Relaxed structures from a DFT study of the aqueous cleavage of the Si-N bond of Si(CH3)(OH)2-NHSiH3 (a cluster model of SiCN) by H3PO4 with H3O⁺; 3 further explicit waters, its parts already together

They can include metastable forms and fragments. Learned potentials proposed many of the starting structures.

The reactants' complex (1 C, 21 H, 1 N, 10 O, 1 P and 2 Si atoms, charge +1, singlet), relaxed in B3LYP-D4 in a continuum of water:
36
pbc="F F F"
C -1.8 -3.586 0.013
Si -0.694 -2.142 0.186
O 0.842 -2.452 -0.231
O -0.864 -1.396 1.624
N -1.241 -0.875 -1.071
Si -0.693 -1.111 -2.812
O -1.442 2.34 1.832
P -0.012 2.005 1.323
O 0.774 3.329 1.562
O -0.162 1.785 -0.239
O 0.602 0.8 1.973
O 2.534 -0.523 0.52
O 2.161 1.394 -1.345
O -2.996 0.329 2.189
O 2.886 3.595 0.14
H -1.724 -4.017 -0.997
H -2.846 -3.292 0.192
H -1.524 -4.361 0.745
H 1.555 -1.8 0.02
H -0.276 -0.615 1.836
H -2.27 -0.805 -1.043
H -1.55 -0.228 -3.625
H -0.902 -2.538 -3.115
H 0.724 -0.716 -2.846
H -2.08 1.546 1.97
H 1.632 3.465 1.007
H 0.714 1.64 -0.736
H -0.921 0.067 -0.759
H 3.367 -0.733 0.97
H 1.978 -0.029 1.171
H 2.207 1.129 -2.276
H 2.459 0.619 -0.806
H -3.691 0.282 1.514
H -2.4 -0.431 2.003
H 2.758 2.892 -0.538
H 2.898 4.433 -0.35

The products' complex (1 C, 21 H, 1 N, 10 O, 1 P and 2 Si atoms, charge +1, singlet), relaxed in B3LYP-D4 in a continuum of water:
36
pbc="F F F"
C -2.116 -0.988 -1.546
Si -1.127 0.39 -0.854
O 0.067 0.935 -1.843
O -2.079 1.645 -0.426
N 2.095 -2.379 -0.004
Si 0.895 -3.751 0.131
O 1.479 -0.715 2.141
P 0.375 0.234 1.848
O 0.839 1.727 1.675
O -0.685 0.269 2.99
O -0.369 -0.185 0.531
O 2.15 2.223 -0.472
O -2.983 1.19 2.263
O 1.764 -1.042 -2.531
O -0.921 3.769 0.693
H -1.458 -1.821 -1.838
H -2.672 -0.655 -2.437
H -2.837 -1.36 -0.801
H 0.686 0.24 -2.193
H -1.671 2.493 -0.089
H 3.07 -2.703 0.04
H -0.436 -3.125 0.14
H 1.119 -4.605 -1.05
H 1.216 -4.435 1.397
H 1.961 -1.695 0.785
H -2.858 1.387 1.31
H -0.339 3.238 1.271
H 1.459 1.918 -1.102
H 1.445 1.931 0.871
H 1.996 -1.853 -0.904
H -1.597 0.668 2.747
H -3.206 2.041 2.672
H 1.42 -1.658 -3.199
H 2.612 -0.73 -2.887
H 2.236 3.178 -0.622
H -1.531 4.224 1.294

An intermediate (1 C, 21 H, 1 N, 10 O, 1 P and 2 Si atoms, charge +1, singlet), relaxed in B3LYP-D4 in a continuum of water:
36
pbc="F F F"
C -0.539 -2.22 -2.236
Si 0.013 -0.806 -1.158
O 0.503 -1.015 0.431
O 0.194 0.723 -1.828
N 2.011 -1.19 -1.564
Si 2.698 -2.648 -0.753
O -3.894 -0.815 0.467
P -2.513 -0.047 0.533
O -2.915 1.472 0.446
O -1.835 -0.429 1.81
O -1.685 -0.386 -0.714
O 0.569 2.682 1.778
O 2.291 0.859 1.293
O -0.954 1.518 3.443
O -0.813 2.799 -0.437
H -0.982 -3.007 -1.605
H -1.334 -1.859 -2.908
H 0.252 -2.674 -2.85
H -0.207 -0.936 1.106
H 1.025 0.946 -2.27
H 2.567 -0.372 -1.284
H 3.221 -2.225 0.559
H 1.632 -3.659 -0.627
H 3.793 -3.168 -1.603
H -4.444 -0.636 -0.317
H -2.175 2.066 0.107
H 2.126 -1.254 -2.582
H 1.707 0.101 1.04
H -0.074 2.256 2.473
H 0.051 2.794 0.916
H 1.303 1.977 1.598
H 2.777 0.567 2.079
H -1.702 2.056 3.744
H -1.347 0.786 2.899
H -0.896 3.625 -0.939
H -0.424 2.118 -1.049
